Relaxed structures from a DFT study of interstitial O near the interface of amorphous Al2O3 on amorphous InGaZn4O7

They can include metastable forms and reference structures, such as a clean host or a free molecule. Learned potentials proposed many of the starting structures, and made any amorphous part.

A periodic cell (Al52Ga11In11O156Zn44, charge +1, net moment 1 μB), relaxed in r2SCAN:
274
Lattice="11 0 0 0 11 0 0 0 25.5228" pbc="T T T"
Al 3.603 1.355 0.03
Zn 3.534 4.399 0.051
Zn 0.539 1.339 0.175
O 5.496 3.919 0.172
O 8.529 7.734 0.175
Al 10.661 4.58 0.364
Zn 2.21 6.96 0.39
Zn 10.489 7.901 0.436
Zn 5.071 8.635 0.377
Ga 6.632 0.502 0.506
In 7.523 5.809 0.645
O 6.985 9.73 0.577
O 3.192 8.837 0.793
Zn 8.587 2.339 1.396
O 5.99 7.191 1.441
O 2.947 5.591 1.461
O 3.925 1.895 1.687
O 10.4 1.589 1.806
O 6.848 1.394 2.102
O 7.728 4.02 2.056
O 0.854 7.599 2.103
In 7.721 8.453 2.116
O 10.81 4.475 2.164
In 5.666 3.218 2.265
Zn 4.425 6.523 2.377
Zn 1.317 5.701 2.625
O 8.716 6.645 2.627
Zn 2.349 8.884 2.618
Zn 10.682 10.907 2.701
O 9.52 9.392 2.9
Ga 3.031 0.972 3.021
O 1.65 10.686 2.997
Zn 0.303 2.772 3.178
O 4.818 4.888 3.339
Zn 10.434 7.689 3.514
In 8.93 4.819 3.636
O 3.769 7.904 3.637
O 6.93 9.618 3.633
Zn 6.278 0.638 3.818
O 2.13 2.417 3.827
O 4.365 10.983 3.801
O 5.441 2.515 4.354
Zn 5.242 8.976 4.411
O 1.864 5.444 4.506
Ga 8.648 10.062 4.548
O 10.293 0.189 4.734
O 10.157 3.329 4.729
In 3.37 3.869 4.675
Zn 5.713 5.775 4.817
O 0.914 8.398 4.838
Zn 1.062 10.355 5.013
O 9.935 6.298 5.088
Zn 2.569 7.275 5.085
O 7.521 5.01 5.24
O 7.673 0.492 5.303
O 6.359 7.399 5.548
Zn 4.256 0.532 5.672
O 8.943 8.674 5.709
Zn 9.483 1.603 5.871
In 0.27 4.781 5.864
Ga 8.143 6.898 5.861
In 6.393 3.266 6.13
O 4.626 4.668 6.108
O 2.402 0.161 6.165
O 5.094 9.8 6.178
In 10.751 7.968 6.574
O 1.806 3.55 6.685
O 3.312 7.715 6.814
Zn 6.645 10.889 6.865
O 5.331 1.513 6.991
Zn 1.567 1.621 7.004
O 8.076 2.295 7.092
Zn 5.346 8.183 7.186
O 0.666 6.2 7.443
Zn 2.843 9.582 7.388
O 10.745 1.329 7.558
O 9.338 4.111 7.569
O 8.77 7.04 7.691
O 0.87 9.256 7.691
Zn 4.742 5.176 7.972
O 6.367 4.137 8.178
Zn 2.391 6.875 8.261
O 6.782 9.769 8.426
Ga 2.079 3.834 8.52
O 5.623 6.841 8.52
Zn 4.272 1.171 8.565
Zn 0.146 10.728 8.63
Zn 7.356 5.785 8.738
Zn 7.046 2.451 8.81
Zn 10.16 2.671 8.779
O 2.59 2.095 8.883
O 8.984 4.625 8.886
O 3.881 10.293 8.909
Zn 10.5 5.844 8.977
O 3.184 5.138 9.124
In 8.328 8.603 9.077
O 0.514 3.977 9.494
O 9.553 10.162 9.69
O 5.747 1.452 9.901
O 2.505 7.663 9.968
O 8.677 2.16 10.058
Zn 5.737 10.283 10.079
O 1.212 10.968 10.265
O 7.593 7.109 10.351
O 10.531 7.095 10.396
Zn 5.556 7.318 10.391
In 2.901 9.62 10.683
Ga 8.628 0.413 10.786
In 2.163 1.707 10.984
Zn 3.51 5.132 11.205
Ga 1.185 7.269 11.156
O 6.61 3.873 11.347
O 4.843 8.888 11.263
Ga 5.383 2.448 11.396
Ga 8.384 3.49 11.38
Zn 0.445 4.399 11.447
Zn 10.825 9.983 11.416
O 7.213 10.479 11.359
O 3.709 3.203 11.494
O 9.556 4.842 11.708
Zn 8.975 7.016 11.726
O 3.546 0.343 11.793
O 4.985 6.164 11.925
O 9.867 0.496 12.117
O 1.749 5.738 12.093
O 1.25 8.85 12.079
O 0.764 2.659 12.206
O 9.42 8.718 12.636
Zn 6.464 5.3 12.784
O 8.434 2.516 12.986
Zn 4.763 7.866 12.986
Zn 7.747 9.64 13.018
O 5.626 1.62 13.136
Ga 10.23 1.974 13.189
Al 4.131 0.509 13.422
O 8.04 6.251 13.54
Zn 9.702 5.298 13.726
Zn 0.019 8.604 13.704
O 3.034 7.516 13.87
Al 2.024 6.053 14.037
Zn 4.315 3.245 14.088
O 6.396 8.35 14.082
Ga 7.056 2.362 14.196
Zn 1.611 2.658 14.174
O 2.738 4.403 14.236
O 0.211 6.666 14.174
O 3.212 1.626 14.315
O 6.201 4.066 14.333
O 4.246 9.957 14.329
O 10.486 3.715 14.362
O 0.228 1.227 14.466
O 7.211 10.69 14.606
Al 7.608 7.311 14.942
O 1.253 9.608 14.862
Al 2.874 8.894 14.95
Al 5.81 9.769 15.259
Al 0.374 10.97 15.6
O 7.792 1.886 15.816
O 9.106 7.792 15.805
O 1.782 5.995 15.946
Al 8.131 0.176 16.012
O 4.33 5.689 16.003
Al 0.144 6.72 16.019
O 9.707 10.397 15.962
Al 10.74 3.759 16.094
Al 2.944 4.438 16.147
Al 5.891 4.785 16.06
O 1.477 3.242 16.248
O 4.601 3.239 16.154
O 6.81 6.385 16.181
O 5.326 0.153 16.557
O 10.093 5.402 16.557
O 3.197 8.389 16.597
O 6.421 8.909 16.691
O 7.383 4.166 16.991
Al 9.731 8.941 16.982
O 0.881 0.524 17.107
Al 4.833 1.778 17.118
O 0.336 8.178 17.07
O 9.838 2.868 17.248
Al 3.526 6.488 17.42
Al 1.604 1.994 17.541
Al 8.563 5.354 17.545
Al 7.946 2.542 17.558
O 7.732 0.014 17.749
Al 6.426 7.454 17.78
Al 1.926 8.638 17.839
O 3.276 1.529 17.938
O 3.046 4.727 17.924
Al 6.078 10.245 17.99
O 6.157 2.335 18.217
O 5.045 6.521 18.42
O 7.797 6.606 18.541
O 2.433 7.188 18.636
O 9.469 9.42 18.672
O 2.224 10.025 18.844
O 1.086 2.943 18.928
O 8.778 1.904 19.112
Al 10.196 3.07 19.111
O 9.171 4.575 19.098
O 5.942 8.805 19.06
O 5.085 0.135 19.331
Al 8.936 0.138 19.254
Al 3.322 0.341 19.258
Al 2.496 4.187 19.488
Al 5.732 3.096 19.732
O 3.931 3.105 20.102
O 6.455 4.691 20.058
O 1.121 5.295 20.073
Al 5.186 5.926 20.081
O 0.72 8.404 20.142
Al 9.993 8.499 20.071
Al 8.176 5.621 20.155
O 10.665 0.247 20.266
Al 2.013 6.958 20.342
Al 1.176 10.138 20.425
O 9.32 6.992 20.472
O 3.56 5.578 20.635
Al 5.018 8.643 20.57
O 7.742 10.793 20.562
O 2.433 0.423 20.795
Al 6.095 0.343 20.875
O 10.521 3.027 20.949
O 3.29 8.337 20.987
O 5.891 2.068 21.159
O 5.842 7.159 21.184
Al 0.555 4.364 21.429
Al 10.729 1.426 21.676
O 9.517 9.184 21.654
O 5.28 9.981 21.664
Al 4.234 2.629 21.85
O 2.174 3.76 22.048
O 8.362 5.542 22.031
O 1.816 6.638 22.149
Al 9.014 7.291 22.198
Al 8.391 10.473 22.235
O 0.941 10.062 22.367
O 9.216 1.122 22.524
Al 3.271 5.336 22.512
Al 2.333 0.316 22.59
O 3.944 1.144 22.78
O 4.696 4.084 22.811
Al 2.956 8.068 22.761
O 1.047 1.613 22.949
O 6.82 0.315 22.998
O 10.775 4.805 22.975
O 7.615 7.943 23
Al 5.957 7.221 23.078
O 4.196 6.827 23.162
Al 8.942 4.573 23.348
O 10.418 7.487 23.291
O 7.532 3.378 23.4
Al 10.602 9.306 23.381
Al 5.052 10.561 23.391
Al 7.879 1.658 23.546
O 3.242 9.842 23.5
Al 0.804 6.352 23.671
Al 1.626 3.271 23.776
O 8.95 9.941 23.907
Al 6.018 4.219 23.994
O 2.261 5.095 24.097
O 5.738 8.863 24.098
O 6.521 5.881 24.199
O 1.923 7.86 24.242
Al 7.68 8.884 24.556
O 3.011 2.744 24.749
Al 2.106 9.566 25.021
O 5.032 0.413 25.089
O 0.387 3.172 25.119
O 9.053 4.722 25.136
O 0.28 9.536 25.102
O 8.005 1.475 25.272
O 0.318 6.145 25.442
O 2.16 0.321 25.512

A periodic cell (Al52Ga11In11O156Zn44, charge +2), relaxed in r2SCAN:
274
Lattice="11 0 0 0 11 0 0 0 25.5228" pbc="T T T"
O 2.167 0.309 0.006
Al 3.616 1.332 0.043
Zn 3.564 4.385 0.062
Zn 0.555 1.347 0.181
O 5.564 3.964 0.158
Al 10.637 4.601 0.346
Zn 2.288 6.897 0.279
O 8.518 7.636 0.304
Zn 5.05 8.622 0.376
Ga 6.66 0.481 0.509
In 7.343 5.707 0.522
Zn 10.52 7.904 0.469
O 6.991 9.699 0.604
O 3.168 8.794 0.785
Zn 8.616 2.356 1.379
O 5.978 7.156 1.433
O 2.95 5.589 1.451
O 3.973 1.86 1.7
O 10.422 1.612 1.819
O 7.758 4.084 2.027
O 6.896 1.402 2.101
O 0.765 7.605 2.143
O 10.754 4.54 2.164
In 7.7 8.444 2.167
In 5.695 3.186 2.275
Zn 4.415 6.502 2.404
Zn 1.315 5.745 2.607
Zn 2.303 8.862 2.613
Zn 10.744 10.934 2.742
O 9.529 9.454 2.891
Ga 3.053 0.943 3.04
O 1.677 10.674 3.035
Zn 0.326 2.78 3.177
O 4.813 4.82 3.306
O 8.465 6.879 3.352
In 8.995 4.796 3.63
Zn 10.459 7.777 3.632
O 3.762 7.913 3.607
O 6.947 9.688 3.671
Zn 6.335 0.624 3.821
O 2.158 2.424 3.787
O 4.41 10.972 3.819
O 5.508 2.442 4.392
Zn 5.236 8.971 4.41
O 1.966 5.472 4.46
Ga 8.707 10.083 4.558
O 10.225 3.338 4.738
In 3.387 3.841 4.678
O 10.335 0.216 4.777
Zn 5.703 5.723 4.791
O 0.978 8.41 4.869
O 7.504 4.935 5.136
O 10.082 6.254 5.136
Zn 2.634 7.304 5.106
Zn 1.08 10.36 5.193
O 7.74 0.492 5.382
Ga 8.12 6.961 5.379
O 6.257 7.417 5.414
Zn 4.374 0.606 5.672
O 9.003 8.647 5.656
In 0.418 4.815 5.809
Zn 9.488 1.602 5.917
In 6.503 3.257 6.133
O 4.672 4.611 6.09
O 2.523 0.292 6.154
O 5.094 9.787 6.201
In 10.805 7.96 6.62
O 1.891 3.577 6.668
O 3.359 7.751 6.857
Zn 6.69 10.789 6.89
Zn 1.57 1.655 7.02
O 5.476 1.469 7.069
O 8.248 2.497 7.152
Zn 5.457 8.14 7.215
O 8.169 6.67 7.34
O 0.868 9.546 7.432
Zn 2.904 9.64 7.367
O 0.702 6.168 7.495
O 10.743 1.529 7.575
Zn 4.684 5.07 7.964
O 9.248 7.356 8.052
O 6.281 4.016 8.213
Zn 2.43 6.832 8.269
O 6.706 9.56 8.392
Zn 9.763 2.937 8.55
Ga 1.999 3.854 8.533
O 5.566 6.726 8.538
Zn 4.263 1.223 8.573
Zn 0.13 10.865 8.612
Zn 7.018 2.307 8.746
Zn 7.277 5.614 8.838
O 2.591 2.131 8.9
O 3.88 10.334 8.925
Zn 10.371 5.791 9.037
O 3.159 5.116 9.151
O 8.838 4.572 9.323
O 0.418 4.003 9.438
In 8.268 8.709 9.476
O 9.607 10.26 9.688
O 5.742 1.383 9.942
O 2.459 7.719 9.928
O 8.585 2.1 10.045
Zn 5.675 10.266 10.052
O 1.2 10.996 10.267
O 7.524 7.032 10.434
O 10.533 7.12 10.427
Zn 5.489 7.263 10.389
In 2.875 9.635 10.694
Ga 8.635 0.453 10.824
In 2.177 1.725 10.999
Ga 8.428 3.709 11.097
Zn 3.499 5.108 11.233
Ga 1.182 7.281 11.154
O 4.826 8.872 11.239
O 7.337 10.199 11.159
O 6.607 3.939 11.31
Ga 5.442 2.487 11.387
Zn 0.446 4.414 11.414
Zn 10.84 10.034 11.443
O 3.741 3.194 11.524
O 3.537 0.33 11.795
Zn 9.012 6.918 11.758
O 9.626 4.907 11.852
O 4.952 6.166 11.95
O 1.759 5.752 12.088
O 1.253 8.872 12.082
O 9.781 0.445 12.23
O 0.746 2.669 12.181
O 9.427 8.68 12.61
O 8.436 2.626 12.843
Zn 6.485 5.315 12.764
Zn 4.753 7.866 12.993
Zn 7.765 9.597 13.008
O 5.676 1.601 13.093
Ga 10.186 2.031 13.17
Al 4.158 0.525 13.406
O 8.026 6.25 13.584
Zn 0.017 8.585 13.703
Zn 9.672 5.276 13.811
O 3.026 7.524 13.875
Al 2.02 6.059 14.039
Ga 7.119 2.42 14.105
Zn 4.319 3.27 14.051
O 6.378 8.343 14.071
Zn 1.603 2.651 14.159
O 2.718 4.405 14.234
O 0.217 6.662 14.205
O 3.233 1.652 14.285
O 6.184 4.073 14.311
O 4.245 9.967 14.314
O 0.227 1.232 14.415
O 10.474 3.689 14.396
O 7.218 10.662 14.564
O 1.245 9.613 14.849
Al 2.869 8.913 14.943
Al 7.581 7.317 14.963
Al 5.808 9.768 15.24
Al 0.36 10.981 15.56
O 7.803 1.896 15.749
O 9.075 7.793 15.821
O 9.703 10.399 15.935
Al 8.13 0.186 15.961
Al 5.892 4.771 16.048
O 4.326 5.678 16.003
O 1.806 6.005 15.972
Al 0.163 6.713 16.043
O 4.585 3.243 16.141
Al 10.742 3.744 16.117
Al 2.944 4.421 16.138
O 6.771 6.383 16.185
O 1.478 3.235 16.252
O 5.33 0.153 16.533
O 10.105 5.394 16.573
O 3.189 8.402 16.591
O 6.423 8.909 16.675
O 7.393 4.154 16.972
Al 9.718 8.952 16.971
O 0.867 0.526 17.078
Al 4.823 1.774 17.089
O 0.324 8.188 17.066
O 9.833 2.845 17.259
Al 3.492 6.498 17.395
Al 1.599 1.987 17.539
Al 7.938 2.512 17.531
Al 8.569 5.336 17.552
O 7.733 0.05 17.713
Al 6.412 7.45 17.77
Al 1.912 8.649 17.827
O 3.27 1.516 17.92
O 3.041 4.725 17.917
Al 6.085 10.249 17.965
O 6.143 2.332 18.193
O 5.012 6.544 18.413
O 7.776 6.586 18.531
O 2.4 7.189 18.621
O 9.452 9.432 18.664
O 2.199 10.038 18.834
O 1.079 2.931 18.931
O 5.956 8.812 19.046
O 8.753 1.908 19.123
Al 10.179 3.057 19.122
O 9.174 4.573 19.106
O 5.078 0.122 19.319
Al 8.925 0.144 19.25
Al 3.317 0.341 19.252
Al 2.49 4.181 19.481
Al 5.721 3.089 19.715
O 6.435 4.686 20.048
O 3.913 3.09 20.082
O 1.112 5.28 20.07
Al 8.162 5.618 20.145
Al 5.172 5.928 20.063
O 0.701 8.405 20.147
Al 9.973 8.513 20.069
O 10.66 0.242 20.267
Al 1.989 6.954 20.326
Al 1.168 10.135 20.424
O 9.285 7.008 20.46
Al 5.011 8.649 20.544
O 3.55 5.571 20.624
O 7.741 10.787 20.566
O 2.435 0.417 20.798
Al 6.09 0.333 20.858
O 10.515 3.007 20.962
O 3.279 8.342 20.963
O 5.871 2.054 21.143
O 5.836 7.165 21.167
Al 0.555 4.344 21.427
Al 10.732 1.405 21.689
O 9.502 9.177 21.669
O 5.283 9.971 21.662
Al 4.208 2.608 21.825
O 8.37 5.525 22.012
O 2.171 3.749 22.056
O 1.804 6.63 22.134
Al 9.006 7.279 22.192
Al 8.374 10.455 22.252
O 0.933 10.06 22.372
O 9.229 1.085 22.548
Al 3.262 5.337 22.495
Al 2.334 0.307 22.595
Al 2.94 8.076 22.733
O 3.942 1.14 22.791
O 4.672 4.062 22.782
O 6.82 0.307 23.006
O 1.053 1.607 22.971
O 10.782 4.797 22.974
Al 5.936 7.232 23.046
O 7.621 7.894 23.047
O 4.178 6.838 23.142
Al 8.952 4.553 23.318
O 10.403 7.476 23.291
O 7.537 3.355 23.371
Al 10.592 9.295 23.386
Al 5.058 10.555 23.392
Al 7.887 1.64 23.547
O 3.243 9.838 23.501
Al 0.787 6.351 23.651
Al 1.639 3.27 23.791
Al 6.008 4.179 23.918
O 8.931 9.899 23.936
O 2.279 5.101 24.101
O 6.469 5.851 24.109
O 5.742 8.85 24.109
O 1.903 7.868 24.21
Al 7.689 8.824 24.604
O 3.026 2.74 24.779
Al 2.096 9.557 25.019
O 5.051 0.397 25.1
O 0.397 3.189 25.138
O 9.031 4.731 25.105
O 0.273 9.53 25.106
O 8.017 1.473 25.274
O 0.331 6.151 25.436

A periodic cell (Al52Ga11In11O156Zn44, charge +2), relaxed in r2SCAN:
274
Lattice="11 0 0 0 11 0 0 0 25.5228" pbc="T T T"
O 2.159 0.316 0.006
Al 3.601 1.349 0.036
Zn 3.528 4.399 0.06
Zn 0.538 1.34 0.17
O 5.496 3.937 0.179
O 8.527 7.722 0.174
Al 10.662 4.579 0.378
Zn 2.216 6.95 0.396
Zn 10.492 7.897 0.422
Zn 5.071 8.621 0.373
Ga 6.642 0.495 0.467
In 7.509 5.798 0.637
O 6.986 9.721 0.564
O 3.196 8.829 0.801
Zn 8.579 2.333 1.386
O 2.949 5.589 1.486
O 5.984 7.183 1.462
O 3.919 1.898 1.695
O 10.399 1.595 1.807
O 6.835 1.387 2.056
O 7.726 4.027 2.051
O 0.861 7.603 2.125
In 7.73 8.452 2.095
O 10.808 4.483 2.183
In 5.669 3.221 2.259
Zn 4.428 6.501 2.408
Zn 2.364 8.882 2.621
Zn 1.315 5.707 2.653
O 8.705 6.658 2.654
Zn 10.695 10.915 2.691
O 9.53 9.397 2.892
Ga 3.013 0.997 3.025
O 1.66 10.687 3.007
Zn 0.275 2.77 3.2
O 4.774 4.854 3.392
Zn 10.434 7.681 3.514
In 8.919 4.818 3.638
O 6.922 9.638 3.6
O 3.784 7.907 3.67
O 4.359 0.019 3.82
Zn 6.271 0.623 3.771
O 2.116 2.425 3.858
O 5.609 2.489 4.311
Zn 5.302 8.913 4.425
Ga 8.677 10.084 4.512
O 1.826 5.49 4.559
O 10.307 0.21 4.741
O 10.118 3.321 4.738
In 3.278 3.91 4.753
Zn 5.704 5.736 4.853
O 0.921 8.41 4.869
Zn 1.048 10.364 5.005
O 7.705 0.553 5.14
O 9.916 6.338 5.093
Zn 2.574 7.315 5.123
O 7.512 5.014 5.26
O 6.32 7.397 5.563
Zn 4.218 0.446 5.691
O 8.915 8.714 5.703
Ga 8.13 6.93 5.831
Zn 9.424 1.624 5.901
In 0.194 4.79 5.934
In 6.433 3.2 6.144
O 4.655 4.598 6.133
O 5.29 9.874 6.141
O 2.368 0.135 6.2
In 10.721 7.98 6.575
O 1.824 3.569 6.675
O 3.385 7.831 6.848
Zn 6.757 0.137 6.9
O 5.143 1.565 6.941
Zn 1.547 1.644 6.978
O 7.842 1.889 7.211
O 9.504 4.133 7.321
Zn 5.408 8.343 7.264
O 0.725 6.262 7.448
O 10.72 1.386 7.549
Zn 2.699 9.603 7.487
O 8.745 7.085 7.667
O 0.78 9.278 7.739
Zn 4.808 5.177 7.966
O 6.456 4.161 8.168
Zn 2.455 6.876 8.25
O 6.702 9.713 8.366
Ga 2.112 3.834 8.517
O 5.67 6.862 8.471
Zn 4.239 1.168 8.575
Zn 0.095 10.798 8.634
Zn 10.122 2.753 8.748
O 9.119 4.629 8.669
Zn 7.457 5.788 8.681
O 2.555 2.083 8.889
Zn 7.058 2.48 8.892
O 3.87 10.277 8.912
Zn 10.589 5.854 8.995
O 3.24 5.136 9.098
In 8.312 8.624 9.075
O 0.553 4.004 9.497
O 9.511 10.198 9.669
O 5.722 1.448 9.905
O 2.519 7.658 9.968
O 8.696 2.201 10.093
Zn 5.726 10.282 10.076
O 7.611 7.075 10.312
O 1.192 10.955 10.264
O 10.538 7.11 10.401
Zn 5.573 7.29 10.37
In 2.896 9.611 10.705
Ga 8.626 0.443 10.796
In 2.142 1.698 10.986
Zn 3.51 5.125 11.208
Ga 1.194 7.268 11.158
O 4.862 8.871 11.238
O 7.215 10.47 11.328
Ga 5.359 2.434 11.413
Ga 8.371 3.495 11.437
O 6.594 3.857 11.351
Zn 10.809 9.969 11.409
O 3.69 3.196 11.477
Zn 0.447 4.391 11.455
O 9.553 4.847 11.691
Zn 8.978 7.002 11.716
O 3.541 0.336 11.793
O 4.994 6.166 11.905
O 9.857 0.483 12.131
O 1.754 5.733 12.087
O 1.254 8.852 12.078
O 0.749 2.65 12.208
O 9.421 8.721 12.61
Zn 6.451 5.292 12.796
O 8.425 2.498 13.009
Zn 4.773 7.866 12.981
Zn 7.75 9.646 13.011
O 5.617 1.604 13.14
Ga 10.226 1.964 13.204
Al 4.12 0.498 13.428
O 8.038 6.248 13.527
Zn 9.702 5.301 13.732
Zn 0.013 8.604 13.703
O 3.042 7.508 13.862
Al 2.024 6.048 14.033
Zn 4.312 3.233 14.113
O 6.406 8.357 14.066
Ga 7.042 2.342 14.215
Zn 1.607 2.655 14.176
O 2.737 4.396 14.23
O 0.208 6.666 14.159
O 3.203 1.619 14.316
O 6.195 4.055 14.335
O 4.247 9.945 14.327
O 10.481 3.709 14.357
O 0.231 1.219 14.474
O 7.214 10.7 14.597
Al 7.606 7.309 14.937
O 1.255 9.598 14.862
Al 2.876 8.88 14.953
Al 5.815 9.772 15.257
Al 0.373 10.957 15.603
O 7.792 1.881 15.827
O 9.113 7.781 15.79
O 1.768 5.986 15.931
Al 8.131 0.17 16.017
O 4.32 5.679 16.004
Al 0.133 6.72 16.009
O 9.706 10.386 15.96
Al 10.737 3.754 16.093
Al 2.928 4.441 16.145
Al 5.89 4.78 16.067
O 1.474 3.236 16.245
O 4.6 3.235 16.162
O 6.786 6.388 16.163
O 10.091 5.396 16.549
O 5.33 0.149 16.553
O 3.194 8.371 16.598
O 6.439 8.909 16.682
O 7.387 4.168 16.99
Al 9.724 8.93 16.983
O 0.87 0.527 17.113
Al 4.835 1.772 17.126
O 0.332 8.171 17.067
O 9.84 2.866 17.251
Al 3.531 6.492 17.425
Al 1.606 1.996 17.546
Al 7.946 2.54 17.565
Al 8.578 5.339 17.556
O 7.733 0.011 17.752
Al 6.428 7.449 17.774
Al 1.919 8.625 17.844
O 3.273 1.522 17.935
O 3.034 4.73 17.921
Al 6.081 10.241 17.99
O 6.159 2.336 18.219
O 5.053 6.504 18.414
O 7.805 6.604 18.527
O 2.437 7.181 18.641
O 9.467 9.414 18.669
O 2.218 10.026 18.829
O 1.089 2.944 18.931
O 5.927 8.796 19.047
O 8.779 1.901 19.115
Al 10.199 3.064 19.12
O 9.176 4.57 19.105
O 5.087 0.134 19.326
Al 8.937 0.134 19.258
Al 3.324 0.336 19.258
Al 2.5 4.189 19.499
Al 5.737 3.095 19.738
O 3.934 3.104 20.099
O 6.461 4.69 20.061
O 1.12 5.293 20.078
Al 5.188 5.921 20.082
O 0.72 8.401 20.132
Al 9.991 8.494 20.069
Al 8.177 5.615 20.161
O 10.664 0.245 20.262
Al 2.01 6.956 20.347
Al 1.171 10.135 20.424
O 9.316 6.988 20.47
O 3.56 5.574 20.633
Al 5.013 8.64 20.566
O 7.74 10.783 20.56
O 2.432 0.416 20.791
Al 6.096 0.34 20.878
O 10.526 3.023 20.953
O 3.285 8.335 20.986
O 5.892 2.065 21.162
O 5.841 7.159 21.179
Al 0.556 4.361 21.435
Al 10.731 1.42 21.677
O 9.521 9.178 21.653
O 5.274 9.978 21.66
Al 4.233 2.627 21.851
O 8.369 5.538 22.035
O 2.178 3.758 22.052
O 1.815 6.636 22.153
Al 9.018 7.286 22.199
Al 8.391 10.465 22.233
O 0.939 10.059 22.363
O 9.215 1.114 22.515
Al 3.272 5.333 22.515
Al 2.332 0.312 22.587
O 3.941 1.141 22.775
O 4.696 4.082 22.811
Al 2.954 8.066 22.763
O 6.818 0.31 22.994
O 1.048 1.609 22.955
O 10.781 4.8 22.984
O 7.615 7.94 22.994
Al 5.956 7.22 23.072
O 4.196 6.825 23.158
O 10.419 7.483 23.298
O 7.531 3.379 23.402
Al 8.947 4.57 23.354
Al 10.603 9.303 23.379
Al 5.046 10.558 23.387
Al 7.88 1.659 23.53
O 3.238 9.84 23.503
Al 0.806 6.348 23.677
Al 1.628 3.269 23.782
O 8.951 9.934 23.904
Al 6.016 4.22 23.992
O 2.266 5.094 24.104
O 5.734 8.856 24.094
O 6.519 5.883 24.197
O 1.927 7.855 24.251
Al 7.68 8.876 24.547
O 3.015 2.741 24.754
Al 2.107 9.562 25.027
O 5.027 0.408 25.083
O 0.394 3.176 25.13
O 9.057 4.721 25.143
O 0.28 9.533 25.102
O 8.024 1.467 25.253
O 0.324 6.144 25.455
